Ba2Au4Ga3Sb (P-4m2) / DFT (r2SCAN) / Au–Ga nearest-neighbor distance 2.59 angstrom / Au–Sb nearest-neighbor distance 2.82 angstrom / Ba–Au nearest-neighbor distance 3.51 angstrom
La4YS5 (I4/m) / DFT (r2SCAN) / resistivity–mean free path product along the worst axis 14.0 ×10⁻¹⁶ Ω m²
ordered K1.5Na0.5PuO3 (No. 15) / r2SCAN+U / Pu–O nearest-neighbor distance 2.26 angstrom / Na–O nearest-neighbor distance 2.52 angstrom / K–O nearest-neighbor distance 2.64 angstrom
GeRuTe (P21/c) / DFT (r2SCAN) / hole effective mass at 13° from the c* axis 0.40 mₑ / effective hole mass parallel to b 0.42 mₑ / effective mass of holes at 13° to the a-axis 0.51 mₑ
Zr2Fe2Al (No. 65) / DFT (r2SCAN) / principal component of the electric field gradient at the zirconium site -2.04 ×10²¹ V/m² / η of the EFG at Zr 0.80 / modulus of the zirconium nuclear quadrupole coupling e²Qq/h 8.69 MHz / maximum zirconium nuclear quadrupole resonance (NQR) frequency 2.37 MHz / principal component of the electric field gradient at the iron site 6.28 ×10²¹ V/m² / η of the EFG at Fe 0.99
CdO (No. 176) / DFT (r2SCAN) / average net Bader charge per Cd atom 1.21 e / average net Bader charge per O atom -1.21 e
MgNiRuIn (No. 216) / DFT (r2SCAN) / n(Ni 3d) per atom summed over filled states 9.0 / occupied Ni 3d band centre relative to E_F -1.50 eV / n(Ru 4d) per atom summed over filled states 7.8 / occupied Ru 4d band centre relative to E_F -1.58 eV / n(In 5s) per atom summed over filled states 1.2 / occupied In 5s band centre relative to E_F -6.34 eV
Y12Co6Zn (No. 204) / DFT (r2SCAN) / volume scaling exponent of the magnetic moment 3.68 / bulk modulus B 47.8 GPa
K4BiPu3O12 (No. 2) / r2SCAN+U / Pu–O nearest-neighbor distance 1.97 angstrom / Bi–O nearest-neighbor distance 2.28 angstrom / K–O nearest-neighbor distance 2.92 angstrom
PbThF6 (No. 13) / r2SCAN + spin-orbit coupling / E_g (r2SCAN+SOC) 5.65 eV
CoRhS4 (P21/c) / DFT (r2SCAN) / elastic modulus c44 70.1 GPa / elastic modulus c55 71.7 GPa / elastic modulus c66 72.2 GPa / elastic modulus c15 -8.7 GPa / elastic modulus c25 -1.5 GPa / elastic modulus c35 4.2 GPa
ZnFeSiO4·H2O (No. 9) / r2SCAN+U / computed electronic band gap 2.4 eV
Cs3Ca2PaO6 (No. 12) / DFT (r2SCAN) / average net Bader charge per Cs atom 0.79 e / average net Bader charge per Ca atom 1.58 e / average net Bader charge per Pa atom 2.84 e / average net Bader charge per O atom -1.39 e
C10H21NO7Zn (No. 2) / r2SCAN + spin-orbit coupling / E_g (r2SCAN+SOC) 5.30 eV
LaIn(PO4)2 (No. 147) / DFT (r2SCAN) / n(La 5d) per atom summed over filled states 1.0 / DOS-weighted average of E − E_VBM over occupied La 5d states -2.58 eV / n(La 4f) per atom summed over filled states 0.2 / DOS-weighted average of E − E_VBM over occupied La 4f states -1.51 eV / n(In 5s) per atom summed over filled states 0.5 / DOS-weighted average of E − E_VBM over occupied In 5s states -6.38 eV
HfCo2RuB (P4/mmm) / DFT (r2SCAN) / electronic density of states at the Fermi level N(E_F) 0.37 per eV per atom